Computed values

At the anisotropic Eliashberg theory in r²SCAN level, Nb2InC MAX phase (P63/mmc) shows a r2SCAN superconducting critical temperature from the anisotropic Eliashberg equations of 0.4 K. As measured, it has a superconducting temperature of 7.5 K. At the DFT (r2SCAN) level, Si3As4 (P-43m) shows a bulk modulus B_0 of 66 GPa. According to DFT (r2SCAN), GdTa4O12 (Pm) (remark: the magnetic order is undecided) has a maximum local magnetic moment of 6.87 μ_B, a J_s of 0.40 T and an energetic preference for ferromagnetism over the lowest-lying alternative ordering of 0.0 meV per magnetic atom. At the DFT (r2SCAN) level, PdAsSe (P2_13, No. 198) shows a r2SCAN square-wire resistivity ρ (w = 8 nm, T = 300 K, any SOC correction included) of 63.1 μΩ·cm, an electron mean free time in the Drude model at 300 K of 9.92 fs, a phonon-limited resistivity at 77 K from the Ziman formula (r2SCAN, including any spin-orbit correction) of 6.02 μΩ·cm, a Drude plasma frequency calculated with r2SCAN of 3.60 eV, a phonon-limited TCR at 300 K (r2SCAN, including any SOC correction) of 0.361 % per K and a resistivity along the most resistive direction divided by that along the least resistive (r²SCAN, any spin-orbit correction included) of 1.00.